DFT results

According to DFT-r2SCAN, Sr$_2$AgB$_2$O$_6$ (C2/m, #12) has an electric field gradient (EFG) V$_{zz}$ at boron nuclei of 2.68 ×10²¹ V/m², an EFG asymmetry parameter η at the B site of 0.31, an unsigned quadrupole coupling constant (QCC) of B of 2.63 MHz and a highest NQR transition frequency for B of 1.33 MHz.

At the DFT-r2SCAN level, Co6RhIr (P-6m2) shows an electric field gradient (EFG) V$_{zz}$ at rhodium nuclei of 0.03 ×10²¹ V/m².

At the DFT-r2SCAN level, Y$_3$Sc$_2$Al$_3$O$_{12}$ (yttrium scandium aluminum garnet) (Ia$\bar{3}$d, #230) shows an electric field gradient (EFG) V$_{zz}$ at yttrium nuclei of -6.57 ×10²¹ V/m², an EFG asymmetry parameter η at the Y site of 0.17, an electric field gradient (EFG) V$_{zz}$ at scandium nuclei of -1.27 ×10²¹ V/m², an EFG asymmetry parameter η at the Sc site of 0.00, an unsigned quadrupole coupling constant (QCC) of Sc of 6.74 MHz and a highest NQR transition frequency for Sc of 1.44 MHz.

At the r2SCAN+rVV10 level, PrKGeSe$_4$ (P2$_1$, #4) shows an electric field gradient (EFG) V$_{zz}$ at potassium nuclei of 0.83 ×10²¹ V/m², an EFG asymmetry parameter η at the K site of 0.32, an unsigned quadrupole coupling constant (QCC) of K of 1.21 MHz, a highest NQR transition frequency for K of 0.617 MHz, an electric field gradient (EFG) V$_{zz}$ at germanium nuclei of -2.27 ×10²¹ V/m² and an EFG asymmetry parameter η at the Ge site of 0.66.

At the DFT-r2SCAN level, AmLaLiSbO$_6$ (P$\bar{1}$, #2) shows an electric field gradient (EFG) V$_{zz}$ at lanthanum nuclei of -13.1 ×10²¹ V/m², an EFG asymmetry parameter η at the La site of 0.82, an unsigned quadrupole coupling constant (QCC) of La of 65.4 MHz and a highest NQR transition frequency for La of 13.0 MHz.

According to DFT-r2SCAN, AlIn$_2$Au$_4$Sr (R$\bar{3}$m, #166) has an electric field gradient (EFG) V$_{zz}$ at strontium nuclei of -0.25 ×10²¹ V/m², an EFG asymmetry parameter η at the Sr site of 0.00, an unsigned quadrupole coupling constant (QCC) of Sr of 1.88 MHz, a highest NQR transition frequency for Sr of 0.313 MHz, an electric field gradient (EFG) V$_{zz}$ at indium nuclei of 6.85 ×10²¹ V/m² and an EFG asymmetry parameter η at the In site of 0.00.

According to DFT-r2SCAN, Y4CuS3 (Cmmm) has an electric field gradient (EFG) V$_{zz}$ at copper nuclei of -3.68 ×10²¹ V/m², an EFG asymmetry parameter η at the Cu site of 0.86, an unsigned quadrupole coupling constant (QCC) of Cu of 19.6 MHz and a highest NQR transition frequency for Cu of 10.9 MHz.

At the DFT-r2SCAN level, Pt$_3$PdBa$_2$Sb$_4$ (P$\bar{4}$m2, #115) shows an electric field gradient (EFG) V$_{zz}$ at barium nuclei of 1.40 ×10²¹ V/m², an EFG asymmetry parameter η at the Ba site of 0.81, an unsigned quadrupole coupling constant (QCC) of Ba of 8.01 MHz and a highest NQR transition frequency for Ba of 4.42 MHz.

According to r2SCAN+U, ZnNiTi(PO4)3 (R3c) has an electric field gradient (EFG) V$_{zz}$ at phosphorus nuclei of 1.79 ×10²¹ V/m² and an EFG asymmetry parameter η at the P site of 0.62.

According to DFT-r2SCAN, BiIn$_6$Mg (C2/m, #12) has an electric field gradient (EFG) V$_{zz}$ at magnesium nuclei of 0.69 ×10²¹ V/m², an EFG asymmetry parameter η at the Mg site of 0.54, an unsigned quadrupole coupling constant (QCC) of Mg of 3.34 MHz, a highest NQR transition frequency for Mg of 0.953 MHz, an electric field gradient (EFG) V$_{zz}$ at bismuth nuclei of 7.09 ×10²¹ V/m² and an EFG asymmetry parameter η at the Bi site of 0.65.

At the DFT-r2SCAN level, Al$_4$Ni$_2$HfSc (Amm2, #38) shows an electric field gradient (EFG) V$_{zz}$ at scandium nuclei of -2.69 ×10²¹ V/m², an EFG asymmetry parameter η at the Sc site of 0.66, an unsigned quadrupole coupling constant (QCC) of Sc of 14.3 MHz, a highest NQR transition frequency for Sc of 2.93 MHz, an electric field gradient (EFG) V$_{zz}$ at hafnium nuclei of -18.4 ×10²¹ V/m² and an EFG asymmetry parameter η at the Hf site of 0.56.

According to DFT-r2SCAN, CuPdMg$_2$ (P4/mmm, #123) has an electric field gradient (EFG) V$_{zz}$ at magnesium nuclei of -0.55 ×10²¹ V/m², an EFG asymmetry parameter η at the Mg site of 0.65, an unsigned quadrupole coupling constant (QCC) of Mg of 2.67 MHz, a highest NQR transition frequency for Mg of 0.748 MHz, an electric field gradient (EFG) V$_{zz}$ at palladium nuclei of -2.72 ×10²¹ V/m² and an EFG asymmetry parameter η at the Pd site of 0.00.

According to r2SCAN+U, VMnMg$_{30}$O$_{32}$ (P4/mmm, #123) has an electric field gradient (EFG) V$_{zz}$ at manganese nuclei of 0.18 ×10²¹ V/m², an EFG asymmetry parameter η at the Mn site of 0.00, an unsigned quadrupole coupling constant (QCC) of Mn of 1.44 MHz, a highest NQR transition frequency for Mn of 0.431 MHz, an electric field gradient (EFG) V$_{zz}$ at vanadium nuclei of 0.25 ×10²¹ V/m² and an EFG asymmetry parameter η at the V site of 0.00.

At the DFT-r2SCAN level, NiCoYB$_2$ (I$\bar{4}$m2, #119) shows an electric field gradient (EFG) V$_{zz}$ at yttrium nuclei of -6.31 ×10²¹ V/m², an EFG asymmetry parameter η at the Y site of 0.00, an electric field gradient (EFG) V$_{zz}$ at cobalt nuclei of -1.78 ×10²¹ V/m², an EFG asymmetry parameter η at the Co site of 0.00, an unsigned quadrupole coupling constant (QCC) of Co of 18.1 MHz and a highest NQR transition frequency for Co of 3.87 MHz.

According to DFT-r2SCAN, Zn$_3$HfSc$_2$ (P$\bar{3}$m1, #164) has an electric field gradient (EFG) V$_{zz}$ at scandium nuclei of 0.46 ×10²¹ V/m², an EFG asymmetry parameter η at the Sc site of 0.18, an unsigned quadrupole coupling constant (QCC) of Sc of 2.45 MHz, a highest NQR transition frequency for Sc of 0.524 MHz, an electric field gradient (EFG) V$_{zz}$ at hafnium nuclei of -5.93 ×10²¹ V/m² and an EFG asymmetry parameter η at the Hf site of 0.16.

At the DFT-r2SCAN level, CrSc$_2$C$_3$ (Pbam, #55) shows an electric field gradient (EFG) V$_{zz}$ at chromium nuclei of -4.33 ×10²¹ V/m², an EFG asymmetry parameter η at the Cr site of 0.90, an unsigned quadrupole coupling constant (QCC) of Cr of 15.7 MHz and a highest NQR transition frequency for Cr of 8.84 MHz.